According to r²SCAN+rVV10, CoO(OH) (space group P3m1) (no spin) has a volumetric mass density of 5.02 g/cc and a cohesion energy of 4.49 eV per atom. Experiment gives CoO(OH) (R-3m) a density of 4.72 g/cm³.
At the r2SCAN meta-GGA level, LiSc$_3$Ni$_2$Sb$_3$ (space group Imm2) shows a volumetric mass density of 5.98 g/cc, an energy relative to competing phases of 127 meV per atom, a cohesion energy of 4.23 eV per atom and a density of states at the Fermi level of 0.29 per eV per atom.
According to r²SCAN+U+rVV10, KCrCl$_3$ (space group C2/c) has a volumetric mass density of 2.62 g/cc and an energy relative to competing phases of 12 meV per atom.
At the r2SCAN meta-GGA level, lead metasilicate (PbSiO$_3$) (space group Pm$\bar{3}$m) shows a volumetric mass density of 9.21 g/cc, an energy relative to competing phases of 412 meV per atom and a cohesion energy of 5.16 eV per atom. Experiment gives PbSiO3 (phase not stated) a density of 6.49 g/cm³ (given as specific gravity).
According to r²SCAN+rVV10, Zn2AuGaTe4 (space group P-42c) has a volumetric mass density of 6.53 g/cc, an energy relative to competing phases of 45 meV per atom and a cohesion energy of 2.89 eV per atom.
According to r2SCAN meta-GGA, Eu$_2$O$_2$Se (space group P$\bar{3}$m1) has a volumetric mass density of 7.39 g/cc, a cohesion energy of 5.29 eV per atom and a density of states at the Fermi level of 0.83 per eV per atom.
At the rev-vdW-DF2 level, LiErS$_2$ (space group P6$_3$mc) shows a volumetric mass density of 5.01 g/cc and an energy relative to competing phases of 23 meV per atom.
According to r2SCAN meta-GGA, RbBaGdH$_6$ (space group Pmn2$_1$) has a volumetric mass density of 4.46 g/cc, an energy relative to competing phases of 62 meV per atom and a cohesion energy of 2.82 eV per atom.